Calculated properties

With r2SCAN, we obtain for hexagonal Co₂Fe₃Th (P6/mmm, hexagonal) a formation enthalpy of -0.04 eV/atom.
With r²SCAN+rVV10, we obtain for tetragonal CsGe₂Nb₈Te₈ (P4/m, tetragonal) (no spin) a formation enthalpy of -0.68 eV/atom.
With r²SCAN+rVV10, we obtain for a monoclinic NiSi₃(001) slab (P2₁/m, monoclinic) (no spin) an electron work function of 4.61 eV.
Calculations on tetragonal ZnIr₃Sc₄Ba (P4/nmm, tetragonal) with PBEsol yield a cell volume per atom of 20.3 A^3/atom.